* Y3AgAl3 (#12): r²SCAN volume 23.7 Å³/atom
* Bi2Ge2O7 (#12): HSE06 computed band gap 3.15 eV
* Sc3Fe7B2 (#194): r²SCAN shear modulus 89 GPa, Young's modulus 222 GPa
* Y2Zn3 (#63): a learned potential, harmonic, on a structure that the potential relaxed and DFT didn't lowest optical phonon at Γ (negative if imaginary) by a learned potential 48 cm⁻¹, highest phonon at Γ without the LO shift by a learned potential 208 cm⁻¹, lowest phonon among the waves that double the cell (negative if imaginary) by a learned potential -29 cm⁻¹, most imaginary phonon (negative, or 0 if there is none) by a learned potential -29 cm⁻¹, top of the phonon spectrum by a learned potential 214 cm⁻¹
* CuPt-ordered Ga2AsP: r²SCAN energy of formation -0.48 eV/atom
* KBaPSe4 (#62): r2SCAN+rVV10 energy of formation -1.21 eV/atom
* Y8C3N (#166): r²SCAN largest atomic moment 0.04 μB, magnetisation 0.06 T, size of the spin polarisation at Fermi level 2 %
* CrVO4-type InPO4: r2SCAN+rVV10 energy of formation -2.30 eV/atom
* MgAs2O6 (#162): r²SCAN energy of formation -1.77 eV/atom
* YSbSe3 (P21/m): r2SCAN+rVV10 static permittivity 18.5
* ZnInAsTe (#160): AMSET without the carriers' screening of phonons (r2SCAN's bands fitted to HSE06's, with spin-orbit coupling) share of polar phonons in the pure crystal's scattering of holes at 600 K 92 %, ratio of the best axis's peak power factor with holes at 600 K by AMSET to the worst axis's at that doping 1.0, peak power factor with holes at 600 K by AMSET along the best axis 21.0 μW/(cm K²), conductivity with 10¹⁹ holes per cm³ at 600 K by AMSET 77 S/cm, mobility with 10¹⁹ holes per cm³ at 600 K by AMSET 48 cm²/(V s)
* Ca3Mo2O7 (Cc): r2SCAN+U+rVV10 energy of formation -2.75 eV/atom
* Al2SiS (#122): r²SCAN bulk modulus 72 GPa
* Zr2GeTe (#160): r2SCAN+rVV10 computed band gap 0.00 eV
* (010)-oriented Mg4ZnSe5 surface (#36): r²SCAN surface energy 0.47 J/m2
* (110)-oriented VCo surface (#221): r²SCAN surface energy 2.81 J/m2